DFT results

Task: estimate the r2SCAN result for Re2B [P63/mmc].
Answer: energy of formation -0.23 eV per atom